DFT results

Task: estimate the PBEsol result for ZrFe2OsB2 (zirconium iron osmium boride) [#65].
Answer: average bond length from Os to its 4 closest atoms 2.188 Å

Q: What does optB88-vdW give for Ta3B2 (tantalum boride) [#127]?
A: The DOS within ~0.4 eV of EF is 0.291 states/eV per atom.

Task: estimate the PBEsol result for a Vac_{Sr}^0 center in SrAg2SeTe [#156] (30-atom cell, from the pure elements).
Answer: energy of formation 4.42 eV

Task: estimate the MACE-MPA-0 (machine-learned potential) result for a Lu_{Mg} center (4-fold site) in Mg3BN3 [#123] (1 in 12).
Answer: substitution energy -2.28 eV

Q: What does PBEsol give for a Zn_{Ga}^0 center (10-fold site) in intermetallic Zn7Ga3 [#2] (30-atom cell, Ga-rich)?
A: The energy of formation is -0.12 eV.

Q: What does HISS give for an isolated sheet of Sn4PtS8Se2 [#8] (1 layer)?
A: The calculated Eg (direct) is 2.359 eV.

Q: What does SevenNet-l3i5 (machine-learned potential) give for a Ti_{Ta} center in intermetallic TaWCo9Cu [#160] (1 in 4)?
A: The substitution energy is -0.17 eV.

Q: What does HSE06 give for intermetallic V7W6 [#166]?
A: The calculated energy band gap is 0.00 eV.

Q: What does r2SCAN give for Cd2Hg2SeTe3 [#115]?
A: The enthalpy of formation is -0.42 eV/atom.

Task: estimate the HSEsol result for the (100) facet of intermetallic V2Ni3 [#63] (19.0 Å film).
Answer: net magnetic moment μ 0.81 Bohr magnetons per atom

Task: estimate the r2SCAN+SOC result for Pt2Au4GaSn5 [P1] (far pair).
Answer: DOS within ~0.4 eV of EF 0.365 states/eV per atom

Task: estimate the MACE-MPA-0 (machine-learned potential) result for a N_{B} center in Sc2Rh5ZnB2 (scandium rhodium zinc boride) [#127] (1 in 8).
Answer: substitution energy 2.12 eV

Q: What does PBEsol+D3(BJ) give for CaMgAuIn [C2/m] (remark: doubtful: it includes the strain energy of another functional's geometry)?
A: The enthalpy of formation is -0.54 eV/atom.

Task: estimate the r2SCAN+D3(BJ)-ATM result for a Vac_{La}^0 center in CsLaTe2 (cesium lanthanum telluride) [#166] (28-atom cell, from the pure elements).
Answer: energy of formation 8.30 eV

Q: What does r2SCAN give for a Vac_{Ti}^0 center in TiTa2Nb3C3 (titanium tantalum niobium carbide) [#146] (36-atom cell)?
A: The mean radial shift ⟨Δr⟩ of the defect's first neighbours (negative if inward) is 0.066 Å and the largest displacement of a host atom is 0.072 Å.

Task: estimate the mBEEF result for Ta3Pd [Pm-3n].
Answer: cell volume per atom 16.7 Å³/atom

Task: estimate the HSEsol result for the (100) facet of intermetallic CaMg2Zn9 [#12] (12.7 Å film).
Answer: work function Φ 4.31 eV

Q: What does PET-MAD-S 1.6 (machine-learned potential) give for Ti4C3Sb [P63/mmc]?
A: The isotropic shear modulus μ (Hill approximation) is 109.2 GPa, the Young's modulus (Voigt–Reuss–Hill average) is 272.4 GPa, the elastic stiffness constant C11 is 331.2 GPa, the elastic stiffness constant C12 is 106.4 GPa, the elastic stiffness constant C13 is 96.26 GPa and the elastic stiffness constant C33 is 359.5 GPa.

Q: What does PET-OMat-S+D3(BJ) (machine-learned potential) give for a Ru_{In} center (site 1 of 5) in In5AlP4Sb2 [#1] (1 in 20)?
A: The substitution energy is 1.11 eV.

Q: What does r2SCAN give for a P_{Bi} center in Ca4BiTe2Br [#139] (1 in 5)?
A: The calculated largest spacing between adjacent energy levels near the Fermi level is 1.456 eV and the calculated electronic gap between occupied and empty levels is 1.456 eV.

Task: estimate the PBEsol result for KTlCl2 (potassium thallium chloride) [#160].
Answer: elastic stiffness constant C33 36.89 GPa, elastic stiffness constant C44 11.34 GPa, Poisson's ratio (Hill) 0.346, isotropic aggregate VP 2.659 km s⁻¹, transverse acoustic velocity vT in polycrystalline form 1.291 km s⁻¹ and Debye temperature (elastic) 137.5 K

Q: What does r2SCAN+SOC give for intermetallic TaRh [#10]?
A: The cell volume per atom is 15.7 Å³/atom.

Q: What does r2SCAN+D3(BJ) give for an isolated sheet of Sc2CF2 [#166] (3 layers)?
A: The E_vac − E_CBM is 3.79 eV.

Task: estimate the HSE06 result for V substituting for Mo (site 3 of 3) in Ta6WMo5 [C2/m] (1 in 10).
Answer: DOS within ~0.4 eV of EF 0.696 states/eV per atom

Q: What does PBEsol give for intermetallic NbMo [#227]?
A: The lowest ω_opt(Γ) (< 0 if imaginary) is 208.8 cm^-1.

Task: estimate the r2SCAN+D4 result for the (111) facet of intermetallic Ag3ZnIn8 [#221] (11.3 Å film) (remark: doubtful).
Answer: DOS within ~0.2 eV of EF 0.411 states/eV per atom

Task: estimate the r2SCAN result for Bi2IBr5 [P1] (remark: doubtful: it includes the strain energy of another functional's geometry).
Answer: mixing enthalpy with respect to R-3 BiBr3 and R-3 BiI3 2.382 meV atom⁻¹

Task: estimate the PBEsol result for La2Sc2O4SeS [#38].
Answer: cell volume per atom 17.1 Å³/atom

Q: What does Stillinger-Weber (force field) give for Zn3SSe2 [#9]?
A: The cell volume per atom is 21.9 Å³/atom.

Task: estimate the PET-OMAD-S (machine-learned potential) result for a Vac_{Ga}^0 center (site 2 of 5) in intermetallic Sc3ZrGa12 [#123] (32-atom cell, from the pure elements).
Answer: energy of formation 0.77 eV

Q: What does TM give for a (110) film of PdCd (about 11 Å thick, with Hg for the outermost Cd) (remark: doubtful)?
A: The DOS within ~0.2 eV of EF is 0.452 states/eV per atom.

Q: What does mTASK give for the (11-20) surface of BeCdSSe [P3m1] (5.7 Å film)?
A: The E_vac − E_VBM is 5.93 eV.